Simulation summary

Compound  Symmetry  Method  Result
Mn<sub>17</sub>Fe<sub>12</sub>  I-43m  r2SCAN  atomic volume 13.1 Å3/atom
Pd<sub>5</sub>PbAs  P4/mmm  r2SCAN  theoretical density 11.52 g/cm3; ΔE vs. competing phases -25 meV/atom; cohesion energy 4.11 eV per atom; N(E<sub>F</sub>) 0.42 per eV per atom
TiV<sub>2</sub>N  P4/nmm  r2SCAN  modulus of elasticity in shear 94 GPa; Young modulus 245 GPa
Sc2Al  P63/mmc  r2SCAN  ΔE<sub>f</sub> -0.38 eV per atom
CsCdAs  P4/nmm  HSE06  theoretical VBM–CBM gap 0.80 eV
HfNi<sub>2</sub>B<sub>2</sub>  I4/mmm  r2SCAN  ΔE<sub>f</sub> -0.68 eV per atom
anti-K2NiF4-type K<sub>4</sub>OBr<sub>2</sub>  -  r2SCAN+rVV10  total magnetic moment per atom 0.00 μB per atom
CdGa4As4S  R3m  r2SCAN  B<sub>0</sub> 70 GPa